DFT results

| Crystal | Symmetry | System | Theory | Remark | Result |
|---|---|---|---|---|---|
| amorphous solid Ti54Si36C10 | - | rapidly cooled from the liquid state | DFT-PBEsol | some light atoms bonded to each other; a learned potential made the glass | typical C–C nearest-neighbor distance 3.18 Å; characteristic distance from C to its nearest Si neighbour 2.86 Å; characteristic distance from C to its nearest Ti neighbour 2.05 Å; typical Si–Si nearest-neighbor distance 2.48 Å; characteristic distance from Si to its nearest Ti neighbour 2.51 Å; typical Ti–Ti nearest-neighbor distance 2.76 Å |
| ordered PbZr0.5Ti0.5O3 | R3m, no. 160 | Sn_Ti center | DD-RSH-CAM | - | ZPL (e⁻ capture at q = +1) 4.23 eV; E_rel (e⁻ capture at q = +1) 0.91 eV; average phonon energy ⟨ħω⟩ for electron trapping at a defect of charge +1 46 meV; classical electron capture barrier for charge state +1 3.02 eV; emission peak energy for radiative electron capture in charge state +1 3.32 eV; emission linewidth at 300 K for electron capture by the +1 charge state 0.57 eV |
| aqueous Zr–N bond cleavage by H2O2 (O–O bond intact) in the Zr(OH)3-NHZr(OH)3 cluster model of an oxidized zirconium nitride surface | - | pathway with the entering group first bound to the metal, at 1 M etchant with 3 more explicit waters | ωB97M-V/SMD//B3LYP-D4 | this method missed its lab check; includes the metal's uptake of water; the metal may hold too few waters; forms with a further bridge, which can be much lower, were left out | electronic energy of the fourth transition state relative to the separated reactants (Zr-N breaks and H transfer) -175.8 kJ/mol |
| Y-doped monoclinic ZrO2 (P21/c) with Y on 12.5% of cation sites and charge-compensating vacancies on 3.12% of O sites | - | on a (001) polar-phase template at 0% epitaxial strain, in its own energetically favored orientation, one Zr28Y4O62 quasirandom configuration | r²SCAN+rVV10 | - | mean Born dynamical charge of Y 3.95 e; mean Born dynamical charge of Zr 5.22 e; mean Born dynamical charge of O -2.61 e |
| otherwise hydrogen-covered silicon (110) face | - | band of the Si-C stretch of CH3 bonded to Si (mixed with the wag of SiH2 bonded to C and Ge; one mode per cell) at the reacting site after the step SiH3CH3(g) → SiH2CH3* + H* (at two bonded surface atoms (bare Ge and bare Ge)), 1.3 nm² per periodic cell | r²SCAN+rVV10 | the product may have lower forms | ⟨d⟩ of the stretching bonds 1.871 Å; axial component of the bond's Cartesian interatomic force constant 14.3 eV/Å²; contribution of the assigned motion to the band 68 % |
| Se1 Zn1 | - | Al_Zn–In_Zn complex, charge 0, atom: Se with 2 Zn at 2.42 Å, 1 Al at 2.45 Å and 1 In at 2.83 Å, 2.4 Å from the defect | PBEsol ΔSCF on r²SCAN geometries | such values missed their lab check, which had only other elements | change in selenium 3d binding energy from its perfect-crystal value -0.47 eV |
| Ru(acac)2(CO)2(ads) → Ru(CH3C(O)CHC(CH2)O)(acac)(CO)2(ads) + H(ads) on O-precovered Ru(10-15) (5.9 O/nm²) | - | 1.69 nm² cell, acac: acetylacetonate | r²SCAN+rVV10//rev-vdW-DF2 | the same calculation in rev-vdW-DF2 missed its lab check on clean surfaces' barriers; the layer rearranges into a higher form than its reference, and a lower one may exist; the search may have missed a lower arrangement of the layer | intrinsic activation energy of the surface step, from the adsorbed reactant 1.13 eV; Ea,app (from the gas-phase reactant) -1.47 eV |
| layered hexagonal ZnO co-doped with 8.33 cat% Na and 8.33 cat% In, held flat | - | unstressed, disorder represented by a single Zn40Na4In4O48 quasirandom cell | DFT-r2SCAN | the same calculation in HSE06 missed its lab check | computed bandgap energy (counting any defect levels) 1.08 eV |
| Ga1 N1 | - | Zn_Ga–Be_i complex, charge +1, Cs symmetry, local vibrational mode: the 4th highest of 7, mostly of atoms other than the defect's Be, in a phonon gap | DFT-r2SCAN | - | fractional contribution to the mode's kinetic energy from the larger contributor of 2 nitrogen atoms 1.65 Å from the defect's beryllium 0.28; fraction of the mode's kinetic energy on an N atom 1.65 Å from the defect's Be (smaller fraction of 2 such atoms) 0.28; modal KE fraction (N neighbour, 1.75 Å from defect Be) 0.22; mode kinetic energy fraction on the defect Be 0.09; mode KE fraction on one Ga at 2.27 Å from defect Be (higher of 2 values) 0.02; fraction of the mode's kinetic energy on a Ga atom 2.27 Å from the defect's Be atom (smaller fraction of 2 such atoms) 0.02 |
| Sb substituting for Si at the coincidence interface of tetragonal MoSi2(110) with N-terminated TiN(111) | - | substitutional at the most loosely packed Si site, 0.71 nm² per solute, 4:9 supercell matching, rotation 0.1°, in-plane strain in TiN of 0.9% and 0.6% | DFT-r2SCAN | not checked against measurements; an idealized interface, with no sites tried inside the TiN | bulk-to-segregation-site energy difference for the solute, substitutional in bulk MoSi2 as reference (negative = exothermic segregation) -1.77 eV |
| hydroxylated α-Al2O3(0001) slab carrying 15.3 bridging OH groups per square nanometer of surface | - | Ru atom (in a molecule with no bond to the surface; bonded to 10 C) of intact adsorbed Ru(EtCp)2, θ = 0.73 nm⁻² | HSE06 ΔSCF on r²SCAN+rVV10 geometries | not checked against measurements; less sure for a transition metal in a compound | core-level Ru 3d5/2 binding-energy shift (relative to Ru bonded to 10 C in gaseous Ru(EtCp)2) -0.79 eV |
| 2H-WS2 | P63/mmc, no. 194 | C_S–C_S complex, 2H polytype, at the measured lattice, charge 0, D3h symmetry, local vibrational mode: the 2nd highest of 5, shared by the defect's C and C | DFT-PBEsol | - | harmonic frequency ω 694 cm⁻¹ |
| fluorinated monoclinic HfO2(-111), with 18.3 F per nm² | - | recoil ejection of HfF from the surface, kick along the outward normal to the group HfF as a whole, which has 3 Hf-O and 4 Hf-F bonds to the surface and whose Hf lies 1.78 Å below the highest atom, 1.31 nm² cell at 0 K, one trajectory after a recoil of 13.84 eV, the departing fragment being the kicked atoms with any ligands that hung on them, less any that have broken away | r²SCAN molecular dynamics | - | normal kinetic energy of the departing fragment at 15.17 fs 12.52 eV; normal kinetic energy of the departing fragment at 31.23 fs 10.22 eV; normal kinetic energy of the departing fragment at 47.73 fs 8.22 eV; normal kinetic energy of the departing fragment at 64.85 fs 6.20 eV; normal kinetic energy of the departing fragment at 85.85 fs 4.39 eV; normal kinetic energy of the departing fragment at 112.85 fs 3.72 eV |
| SiH3CH3* → SiH2CH3* + H* step on Si-terminated NiSi2(111) at a PF3 precoverage of 1.7 nm⁻² | - | slab cell with a surface area of 1.15 nm² | optB88-vdW//rev-vdW-DF2 | not checked against measurements; an adsorbed state may be short-lived | reaction energy E_rxn, non-interacting separate adsorbates -0.79 eV |
| atomic Cl adsorbed on Ni/Si-terminated NiSi(111) precovered with 1.9 Me-amd per nm² | - | 1.54 nm² cell, Me-amd: N,N'-dimethylacetamidinate | rev-vdW-DF2 | the layer rearranges into a higher form than its reference, and a lower one may exist; the search may have missed a lower arrangement of the layer | d(Cl_ads–Si_surf), shortest 2.15 Å |
| amorphous InGaZnO_x (In/Ga/Zn molar ratio 5/1/6) | - | In atom (bonded to 5 O; 3.62 Å from the defect) at an O vacancy holding one H (charge +1; as H on metal; the missing O was bonded to 2 In and 1 Ga; nearest metals Ga at 1.8 Å, In at 2.5 Å, In at 2.5 Å, Zn at 3.2 Å and In at 3.6 Å) | HSE06 on r²SCAN geometries | such values missed their lab check, which had only other elements; a learned potential made the glass | C_Q(¹¹⁵In) 379 MHz |
| Ti | P63/mmc, no. 194 | interstitial Ru diffusion | DFT-r2SCAN | this method missed its lab check | highest saddle-point energy relative to the substitutional solute 1.57 eV |
| m-HfO2 (-111) slab in vacuum (P21/c, 6 cation layers) | - | 2 × H2O on each surface, 2 Gd replacing Hf with 1 O vacancy per 44 Å², dopants in the midplane layers | r²SCAN on r²SCAN+rVV10 geometries | not checked against measurements; sensitive to the arrangement of H | size of the change in the vacuum-level discontinuity caused by doping 0.56 eV |
| amorphous In-Ga-Zn oxide (In:Ga:Zn = 1:4:1) | - | In atom (bonded to 6 O; to 5 O without the defect; 3.77 Å from the defect) at interstitial H (charge -1; as H on metal; nearest metals Ga at 1.8 Å, In at 1.9 Å, Ga at 2.8 Å, Ga at 3.0 Å and Zn at 3.2 Å) | DFT-r2SCAN | not checked against measurements; a learned potential made the glass; usually not the lowest form at this charge; without the cell's charged background, about 0.2 eV higher per unit of positive charge; with the core hole its sign may differ | initial-state In 1s core-level binding energy shift relative to the In average in the defect-free film 0.04 eV; In 1s BE shift (initial state only, same atom, defective minus pristine) -0.39 eV |
| amorphous InGaZnO_x (In/Ga/Zn molar ratio 1/1/2) | - | Zn atom (bonded to 4 O; 3.04 Å from the defect) at interstitial H (charge -1; as a hydroxyl; nearest metals Zn at 2.5 Å, Zn at 2.6 Å, Ga at 2.7 Å, In at 2.9 Å and Zn at 3.0 Å) | HSE06 on r²SCAN geometries | such values missed their lab check; a learned potential made the glass; metals trap two of the electrons, and in HSE06 such forms are almost never as stable as charge +1; includes a lasting rearrangement of the glass | nuclear quadrupole coupling constant C_Q of ⁶⁷Zn -19.4 MHz |
| F-43m AlSb containing 2.7×10²⁰ cm⁻³ of O_Sb defects (1.56% of Sb sites) | - | periodic array of neutral dopants, undoped r2SCAN+rVV10 lattice, site symmetry 3m, no SOC | TASK on r²SCAN geometries | not checked against measurements | impurity scattering potential for electrons (rms matrix element times cell volume) at q = 1.02 Å⁻¹ and 0.02 eV from the conduction band edge 130 eV Å³ |
| SiH2I adsorbate on tetragonal WSi2(112) (Si termination) precovered with N(CH3)2 at 4.0 nm⁻² | - | slab cell with a surface area of 1.24 nm² | optB88-vdW//rev-vdW-DF2 | the same calculation in rev-vdW-DF2 missed its lab check on clean surfaces | formation energy relative to SiH4(g), HI(g) and H2(g) -1.32 eV |
| amorphous GaZnO_x (Ga/Zn = 2/1) | - | O atom (bonded to 3 Ga and 1 Zn; 2.62 Å from the defect) at interstitial H (charge -1; as H on metal; nearest metals Ga at 1.6 Å, Ga at 2.5 Å, Ga at 2.9 Å, Ga at 3.0 Å and Ga at 3.2 Å) | DFT-r2SCAN | such values missed their lab check; a learned potential made the glass; usually not the lowest form at this charge | electric quadrupole coupling constant C_Q of the O-17 nucleus 2.02 MHz; quadrupolar asymmetry parameter ηQ 0.52 |
| gas-phase ion-pair formation e⁻ + LaCl2(OtBu) → LaCl(OtBu)⁺ + Cl⁻ + e⁻ | - | - | r²SCAN-D4//ωB97X-D3(BJ) | not checked against measurements | thermochemical reaction threshold ΔE(0 K) 6.87 eV |
| HfO2:La (Pca2₁, 6.25% cation-site substitution, 1.56% of O sites vacant for charge balance) | - | (111) film with εxx = εyy = -2% in the film plane, one Hf30La2O63 SQS supercell, all polar units switched together via the tetragonal phase | DFT (LDA) | the same calculation in r2SCAN+rVV10 missed its lab check; real films switch at far lower fields | intrinsic coercive field from the maximum slope of the switching path, forward 8.1 MV/cm; Ec (intrinsic, max. path slope, backward) 6.3 MV/cm |
| amorphous InZnO_x (In/Zn = 1/3) | - | O atom (bonded to 1 In and 3 Zn; 2.41 Å from the defect) at an O vacancy holding one H (charge -1; as H on metal; the missing O was bonded to 3 In and 1 Zn; nearest metals In at 1.6 Å, In at 2.0 Å, Zn at 2.3 Å, In at 2.7 Å and In at 3.6 Å) | HSE06 on r²SCAN geometries | such values missed their lab check; a learned potential made the glass; it may ionize in a larger cell; metals trap two of the electrons, and in HSE06 such forms are almost never as stable as charge +1 | electric quadrupole coupling constant C_Q of the O-17 nucleus 3.44 MHz |
| amorphous In-Ga oxide (In:Ga = 2:1) | - | Ga atom (neighbours O at 1.83, 1.86, 1.88, 1.98 and 2.28 Å; nearest metal Ga at 2.88 Å; 2.76 Å from the defect) at interstitial H (charge +1; as a hydroxyl; nearest metals Ga at 2.4 Å, In at 2.6 Å, Ga at 2.7 Å, In at 2.7 Å and Ga at 2.8 Å) | LAK ΔSCF on r²SCAN geometries | not checked against measurements; a learned potential made the glass; without the cell's charged background, about 0.2 eV higher per unit of positive charge | ΔBE(Ga 2p) relative to the Ga mean in the defect-free film 0.35 eV |
| ligand redistribution Nb(CH3)3Cl2(g) + Zn(C2H5)2(g) → Nb(C2H5)(CH3)2Cl2(g) + Zn(C2H5)(CH3)(g) | - | - | PBE0-D3(BJ)//ωB97X-D3(BJ) | not checked against measurements; a lower saddle may exist | Δ‡H at 298 K (singlet PES, referenced to separated reactants) 18.2 kJ/mol |
| three-coordinated Ge defect (2 × Ge, 1 × O neighbors) near the interface of Ge(001) with Al2O3 | - | 0.9 Å into the Ge from interface 1, the upper (001) face of Ge against Al2O3, total charge 0, reaction: Ge• + HF → Ge-F + H | r²SCAN+rVV10 | one path at one site in one model; the released atom ends up bonded, not free; not checked against measurements | transition-state energy relative to the isolated neutral dangling bond and gas-phase HF 0.19 eV |
| amorphous InGaZnO_x (In/Ga/Zn molar ratio 2/3/1) | - | Ga atom (neighbours O at 1.79, 1.81 and 1.90 Å; H at 1.69 Å; nearest metal Ga at 3.11 Å; 1.69 Å from the defect) at an O vacancy holding two H (charge +2; as one H on metal and a hydroxyl; the missing O was bonded to 2 In and 1 Ga; nearest metals Ga at 1.8 Å, In at 2.1 Å, In at 2.5 Å, Ga at 2.9 Å and Zn at 3.1 Å) | LAK ΔSCF on r²SCAN geometries | not checked against measurements; a learned potential made the glass; without the cell's charged background, about 0.2 eV higher per unit of positive charge | ΔBE(Ga 2p) relative to the Ga mean in the defect-free film 0.53 eV |
| clean W(110) | - | C atom (in C8H21N2Si; bonded to 2 H, N and C; C-N 1.46 Å, C-C 1.52 Å; one of 2 alike) of reacted SiH2(NEt2)2 (split into C8H21N2Si (on W) and H (on W)), θ = 0.67 nm⁻² | r²SCAN on r²SCAN+rVV10 geometries | other products may be lower; the hole is probably overscreened in this small cell; a charge-transfer final state, so the main line may lie higher | Bader charge on C in the core-hole state, including the charge of the hole -0.73 e; Bader electrons gained by the adsorbate upon core-hole creation (overestimates the charge transfer) 0.51 |
| As dangling bond (backed by one As, one Ga and one In) with added O near the interface of Al2O3 on As-terminated In0.5Ga0.5As(001) | - | 0.9 Å beneath the top (001) surface of In0.5Ga0.5As, As-terminated, in contact with Al2O3, interface 1 | HISS | one site in one model; the site was built around H, so may be tight; a lower structure may be missing; the passivant doesn't stay bonded at the defect; the defect moves or rebonds away from this site; not checked against measurements | O binding energy relative to the gas-phase atom (positive when bound, electron chemical potential at the In0.5Ga0.5As CBM) 6.01 eV |